With PBEsol, we obtain for the neutral point defect Li$_\text{Mg}$ in Li$_2$Mg (space group Cmcm) (calculated in a cell of 36 atoms) an electronic DOS in a window of about ±0.4 eV centered on the Fermi energy of 0.487 states/eV per atom. Calculations on the neutral point defect V$_\text{Li}$ in LiHg$_3$ (space group P6$_3$/mmc) (+1.2% biaxial strain in the (0001) plane, 24-atom supercell) with r2SCAN yield an electronic DOS in a window of about ±0.4 eV centered on the Fermi energy of 0.300 states/eV per atom. Calculations on LiIn (space group Pm$\bar{3}$m) with r2SCAN yield an electronic DOS in a window of about ±0.4 eV centered on the Fermi energy of 0.290 states/eV per atom. With r2SCAN, we obtain for KAu4Sn2 (space group I4/mcm) an electronic DOS in a window of about ±0.4 eV centered on the Fermi energy of 0.330 states/eV per atom.